* B5N2PAs2 (Cm): DFT (PBEsol) energy of formation -0.1 eV/atom
* MgZn₄Se₃Te₂ (R3m), ε_biax = +1% in the (0001) plane: RS-DDH+SOC theoretical smallest direct gap 1.345 eV
* CsRb3TeHI (Imm2): PBEsol+D3(BJ) mean electron mass 0.40 m_e
* MoVAl₆ (P4/mmm): DFT (PBEsol) bulk modulus 137 GPa
* TiAgB (Cmcm), -1.2% biaxial strain in the (100) plane: TM volume 12 Å³/atom
* AgAu₂Cu₂ (C2/m): DFT (r2SCAN) volume 15 Å³/atom
* Hf5TiIn2 (C222): r2SCAN+D3(BJ)-ATM energy of formation -0.2 eV/atom
* LaAl₂Si₂ (P3̄m1), ε_biax = +2% in the (0001) plane: PBEsol+D3 density of states within about 0.2 eV of the Fermi level 0.377 states/eV per atom, energy relative to the unstrained cell 6.277 meV/atom, mean in-plane stress, positive in tension 2.357 GPa